First-principles data

| Formula | Symmetry | Case | Theory | Remark | Substitutional energy [eV] |
|---|---|---|---|---|---|
| tetragonal Ni2ZrSi2 | No. 139 | Ag_Ni defect, 1 in 10 | PBEsol | - | 1.9 |
| MgPt7Ge2Bi2 | Fmmm | Ga substituting for Ge, 1 in 4 | SG4 | doubtful: it includes the strain energy of another functional's geometry | 0.4 |
| tetragonal PdMnNb2 | No. 123 | Cu_Pd defect, 1 in 8 | BEEF-vdW | - | 1.0 |
| rhombohedral BiYLaTe | No. 160 | Br_Te defect, 1 in 7 | HSE06 | - | 1.0 |
| monoclinic CaH4SeO6 | No. 15 | S_O defect (next to 2 H and 1 Se), 1 in 12 | AM05 | doubtful: it includes the strain energy of another functional's geometry | 2.4 |
| monoclinic Ga4In4P7As | No. 8 | Cd_In defect (site 1 of 4), 1 in 12 | r2SCAN+rVV10 | - | 1.1 |
| tetragonal Ga6Zn2Ba | No. 123 | Al_Ga defect (10-fold site), 1 in 24 | PET-OMAD-S (machine-learned potential) | - | 0.0 |
| KCd4P3 | R-3m | Zn substituting for Cd (3-fold site), 1 in 16 | PBEsol | - | -0.2 |
| wurtz-stannite CdCu2SiS4 | - | Co_Cd defect, 1 in 4 | r2SCAN | - | 0.7 |
| triclinic Cd6SeTe5 | No. 1 | Br_Se defect, 1 in 4 | vdW-DF2 | doubtful: it includes the strain energy of another functional's geometry | -0.2 |
| dipotassium diselenide (KSe) | P-62m | Rb incorporated on the K sublattice (site 1 of 2), on 1 of 18 sublattice sites | r2SCAN | - | 0.1 |
| orthorhombic Al6Fe | No. 63 | Sn_Al defect (site 1 of 3), 1 in 24 | r2SCAN-L | doubtful: it includes the strain energy of another functional's geometry | 1.3 |
| monoclinic NbTiAlO6 | No. 9 | Ge_Al defect, 1 in 4 | MACE-MPA-0+D3(BJ) (machine-learned potential) | - | 3.1 |
| Ir2NiGa | Fm-3m | Mn substituting for Ir, 1 in 16 | PBEsol | - | -0.3 |
| monoclinic Pt3Nb2 | No. 12 | Fe_Pt defect (next to 8 Nb and 4 Pt), 1 in 21 | r2SCAN | - | 2.3 |
| monoclinic WAs2 | No. 12 | Bi_As defect (8-fold site), 1 in 24 | r2SCAN-L | doubtful: it includes the strain energy of another functional's geometry | 1.6 |